Computed values

Calculations on an In atom (bonded to 5 O; 3.46 Å from the defect) at an O vacancy holding one H (charge -1; as H on metal; the missing O was bonded to 1 In, 1 Ga and 1 Zn; nearest metals In at 1.6 Å, Ga at 1.7 Å, Zn at 2.5 Å, Zn at 2.7 Å and Ga at 3.7 Å) in amorphous InGaZnO4 with r2SCAN meta-GGA (remark: not checked against measurements; a learned potential made the glass; metals trap two of the electrons, and in HSE06 such forms are almost never as stable as charge +1; without the cell's charged background, about 0.2 eV higher per unit of positive charge; with the core hole its sign may differ) yield an initial-state In 1s core-level binding energy shift relative to the In average in the defect-free film of -0.07 eV and an In 1s binding energy shift in the initial-state approximation, relative to the same atom without the defect of -0.03 eV.